Computed values

| crystal | symmetry | functional | remark | E_form [eV per atom] |
|---|---|---|---|---|
| rhombohedral cesium lead bromide | R-3c | optB88-vdW | doubtful: it includes the strain energy of another functional's geometry | -1.60 |
| trigonal Mg2V4CN | P-3m1 | DFT (PBEsol) | - | -0.48 |
| orthorhombic Cu2PbTe3 | Imm2 | PBEsol+D3(BJ) | doubtful: it includes the strain energy of another functional's geometry | 0.10 |
| InGaAl2Sb4 | Cm | DFT (PBEsol) | - | -0.10 |